1. Rb2CaSnCl5Br [Amm2]: SCAN (remark: doubtful: it includes the strain energy of another functional's geometry) ΔH_mix relative to Rb2Ca2Cl5Br (Cmmm) and Rb2Sn2Cl5Br (Cmmm) 12.97 meV atom⁻¹